First-principles data

* Hf1 Ir2 Sc1 in I4/mmm, no. 139, (100) face, t_film = 6.6 Å: BEEF-vdW workfunction 4.42 eV
* Sc3Zn4Si2 in P-62m, (10-10) surface, 5.6 Å film: DFT-PBEsol workfunction 3.49 eV
* D023 MgAg₃, (100) face, t_film = 6.1 Å: DFT-PBEsol workfunction 4.20 eV
* Au7 Ge2 In1 in I4/mmm, no. 139, (100) face, t_film = 6.5 Å: DFT-HSE06 (remark: doubtful: the cell's symmetry or starting geometry may have kept it from a lower structure) workfunction 4.63 eV